1. α-cristobalite SiO2(101) with 4.9 Si-CH3 per nm², surface C atom (bonded to 3 H, and to F of the adsorbate; 1.1 Å above the adsorbate-free surface's top heavy atom) beside reacted ClF3 (split into ClF (with no bond to the surface), CH3F (with CH3 from the slab, with no bond to the surface) and F (on Si)), coverage 0.61 per nm²: PBEsol ΔSCF on r2SCAN+rVV10 geometries (remark: its lab check passed, but had no case like this; other products may be lower) C 1s core-electron binding energy (CEBE) from the adsorbate-free substrate's vacuum level on a scale anchored to one measured line 291.92 eV
2. Ru(0001)-(2×2) with 0.25 ML of O in hcp sites, C atom (bonded to H and 2 C; one of 4 alike) of intact adsorbed benzotriazole, surface concentration Γ = 0.99 nm⁻²: r2SCAN ΔSCF on r2SCAN+rVV10 geometries (remark: its lab check passed, but had no case like this) BE(C 1s) relative to the Fermi edge with single-line experimental calibration 283.96 eV
3. hydroxyl-covered monoclinic HfO₂(-111) with OH densities of 2.3 nm⁻² (terminal) and 2.3 nm⁻² (bridging), C atom (bonded to H and 2 C; one of 2 alike) of intact adsorbed thiophene, surface concentration Γ = 0.76 nm⁻²: HSE06 ΔSCF on r2SCAN+rVV10 geometries (remark: its lab check passed, but had no case like this) C 1s core-electron binding energy (CEBE) from the adsorbate-free substrate's vacuum level on a scale anchored to one measured line 290.02 eV
4. Mo(110) surface with a 1/2 ML (2×1) oxygen overlayer in threefold sites, C atom (bonded to 3 H and Hf) of intact adsorbed HfCp2Me2, surface concentration Γ = 0.89 nm⁻²: RPBE ΔSCF on r2SCAN+rVV10 geometries (remark: its lab check passed, but had no case like this; at best metastable, as a reacted form is lower; the hole is probably overscreened in this small cell) BE(C 1s) relative to the Fermi edge with single-line experimental calibration 283.71 eV
5. pristine α-Al₂O₃(0001), C atom (bonded to H and 2 C) of intact adsorbed acetylacetone (enol), surface concentration Γ = 0.73 nm⁻²: PBEsol ΔSCF on r2SCAN+rVV10 geometries (remark: at best metastable, as a reacted form is lower; less sure, as electrons probably drifted into a level that the hole pulls down) C 1s core-electron binding energy (CEBE) from the adsorbate-free substrate's vacuum level on a scale anchored to one measured line 290.61 eV